{"compound": "alpha-quartz SiO2", "space_group": "P3221", "system": "S on O's site next to Sn on Si's site, net spin 1 μB at charge +3 and 0 μB at charge +2, in a metastable form at charge +3", "method": "HISS", "remark": "it has rearranged away from the named sites; one charge is never the lowest (negative U); an unsure charge correction; such values missed their lab check", "emission width at 0 K (electron capture at charge +3) [eV]": 0.60}
{"compound": "rhombohedral LaAlO3", "space_group": "R-3c", "system": "Co on Al's site, net spin 1 μB at charge +1 and 0 μB at charge 0", "method": "DD-r2SCAN", "remark": "a lower electronic state was found; such values missed their lab check", "emission width at 0 K (electron capture at charge +1) [eV]": 0.53}
{"compound": "antiferrodistortive SrTiO3", "system": "Ti-site Hg (HgTi), net spin 1 μB at charge -1 and 0 μB at charge -2", "method": "DD-r2SCAN", "remark": "one charge is never the lowest (negative U); depends on the cell's size; may include a distortion of the host itself; such values missed their lab check", "emission width at 0 K (electron capture at charge -1) [eV]": 0.50}
{"compound": "4H-SiC", "system": "C-site N complexed with a N interstitial (N(C)–N(i)), on the quasi-cubic site of C, net spin 1 μB at charge +1 and 0 μB at charge 0, in a metastable form at charge 0", "method": "DD-r2SCAN", "remark": "it has rearranged away from the named sites; such values missed their lab check", "emission width at 0 K (electron capture at charge +1) [eV]": 0.34}
{"compound": "zinc-blende SiGe", "space_group": "F-43m", "system": "P on Si's site next to a vacancy of Si, an ordered alloy, net spin 2 μB at charge -1 and 1 μB at charge -2", "method": "HSE", "remark": "the same atoms are lower as another defect; the spin is unsure; such values missed their lab check", "emission width at 0 K (electron capture at charge -1) [eV]": 0.09, "emission width at 0 K (hole capture at charge -2) [eV]": 0.11}
{"compound": "wurtzite AlN", "system": "Al-site Re (ReAl), net spin 4 μB at charge 0 and 5 μB at charge -1, in a metastable form at charge 0", "method": "HSE", "remark": "such values missed their lab check", "emission width at 0 K (electron capture at charge 0) [eV]": 0.46, "emission width at 0 K (hole capture at charge -1) [eV]": 0.46}
{"compound": "hexagonal La2O3", "space_group": "P-3m1", "system": "Ni on La's site, net spin 2 μB at charge -1 and 1 μB at charge -2, in a metastable form at charge -2", "method": "HISS", "remark": "it has rearranged away from the named sites; one vibration describes it poorly; the host also self-traps holes; such values missed their lab check", "emission width at 0 K (hole capture at charge -2) [eV]": 0.41}
{"compound": "diamond-cubic Ge", "space_group": "Fd-3m", "system": "B on Ge's site next to a vacancy of Ge, net spin 1 μB at charge -2 and 0 μB at charge -3", "method": "HSE", "remark": "the pair isn't bound at some charges; less sure for a partly filled level; depends on the cell's size; such values missed their lab check", "emission width at 0 K (electron capture at charge -2) [eV]": 0.07, "emission width at 0 K (hole capture at charge -3) [eV]": 0.06}
{"compound": "zinc-blende GaP", "space_group": "F-43m", "system": "Hf on Ga's site, net spin 1 μB at charge 0 and 2 μB at charge -1", "method": "DD-r2SCAN", "remark": "such values missed their lab check", "emission width at 0 K (electron capture at charge 0) [eV]": 0.11, "emission width at 0 K (hole capture at charge -1) [eV]": 0.11}
{"compound": "zincblende GaAs", "system": "Ga-site Be complexed with a Ga-site vacancy (BeGa–VGa), net spin 2 μB at charge -2 and 1 μB at charge -3", "method": "r²SCAN", "remark": "the pair isn't bound at some charges; such values missed their lab check", "emission width at 0 K (electron capture at charge -2) [eV]": 0.10, "emission width at 0 K (hole capture at charge -3) [eV]": 0.08}
{"compound": "HfSiO4", "space_group": "I41/amd", "system": "B on Si's site, net spin 2 μB at charge +1 and 1 μB at charge 0", "method": "HISS", "remark": "the same atoms are lower as another defect; such values missed their lab check", "emission width at 0 K (electron capture at charge +1) [eV]": 0.58}
{"compound": "monoclinic HfO2", "system": "Hf-site Ti complexed with a N interstitial (Ti(Hf)–N(i)), net spin 0 μB at charge -1 and 1 μB at charge -2, in a metastable form at charge -1", "method": "DD-r2SCAN", "remark": "one charge is never the lowest (negative U); such values missed their lab check", "emission width at 0 K (electron capture at charge -1) [eV]": 0.57}
{"compound": "cubic diamond (C)", "system": "substitutional Al atom complexed with a H interstitial (Al(C)–H(i)), net spin 1 μB at charge -1 and 0 μB at charge -2", "method": "HISS", "remark": "the pair isn't bound at some charges; such values missed their lab check", "emission width at 0 K (hole capture at charge -2) [eV]": 0.28}
{"compound": "diamond cubic Si", "space_group": "Fd-3m, no. 227", "system": "substitutional Au atom complexed with a substitutional Ge atom (AuSi–GeSi), net spin 2 μB at charge +1 and 3 μB at charge 0", "method": "HSE", "remark": "the spin is unsure; such values missed their lab check", "emission width at 0 K (electron capture at charge +1) [eV]": 0.10, "emission width at 0 K (hole capture at charge 0) [eV]": 0.10}
{"compound": "rutile (TiO2)", "system": "Ti-site Pd (PdTi), net spin 0 μB at charge 0 and 1 μB at charge -1", "method": "HISS", "remark": "depends on the cell's size; the host also self-traps holes; such values missed their lab check", "emission width at 0 K (hole capture at charge -1) [eV]": 0.66}
{"compound": "β-Si3N4", "space_group": "P63/m", "system": "C on N's site next to a vacancy of N, on the N site with 3 Si neighbours at a mean 1.74 Å and the N site with 3 Si neighbours at a mean 1.74 Å, net spin 1 μB at charge -1 and 0 μB at charge -2, in a metastable form at charge -1", "method": "r²SCAN", "remark": "the pair isn't bound at some charges; such values missed their lab check", "emission width at 0 K (electron capture at charge -1) [eV]": 0.58, "emission width at 0 K (hole capture at charge -2) [eV]": 0.55}
{"compound": "2H-WSe2", "space_group": "P63/mmc", "system": "Re on W's site, net spin 1 μB at charge 0 and 0 μB at charge -1", "method": "HSE", "remark": "such values missed their lab check", "emission width at 0 K (hole capture at charge -1) [eV]": 0.13}
{"compound": "monoclinic ZrO2", "space_group": "P21/c", "system": "interstitial O, net spin 1 μB at charge -1 and 0 μB at charge -2", "method": "DD-r2SCAN", "remark": "one charge is never the lowest (negative U); such values missed their lab check", "emission width at 0 K (electron capture at charge -1) [eV]": 0.66}
{"compound": "α-Al2O3", "system": "O-site As (AsO), net spin 1 μB at charge +2 and 0 μB at charge +1", "method": "r²SCAN", "remark": "one charge is never the lowest (negative U); such values missed their lab check", "emission width at 0 K (electron capture at charge +2) [eV]": 0.69, "emission width at 0 K (hole capture at charge +1) [eV]": 0.63}
{"compound": "c-In2O3", "system": "O-site N complexed with an O-site vacancy (NO–VO), net spin 1 μB at charge +2 and 0 μB at charge +1, in a metastable form at charge +1", "method": "DD-r2SCAN", "remark": "one charge is never the lowest (negative U); such values missed their lab check", "emission width at 0 K (electron capture at charge +2) [eV]": 0.41}